Calculated properties

According to a learned potential (on structures that it relaxed and DFT didn't), Mn$_{3}$Hf [P3m1] (ion: Mn, by: vacancy, directions: 1) has a MLIP migration energy for vacancy-mediated Mn diffusion along the most favorable pathway of 0.69 eV.